Simulation summary

Ba4Zn2As2BiSb [Pm, #6] by N12 (remark: doubtful: it includes the strain energy of another functional's geometry) -> ΔH_mix relative to Ba2ZnAsSb (P21/m) and Ba2ZnAsBi (P21/m) 1.218 meV per atom